Cu7In6 (space group R-3m) / PET-MAD-S 1.6 (machine-learned potential) (remark: without LO-TO splitting) / ω_max(Γ) 203 1/cm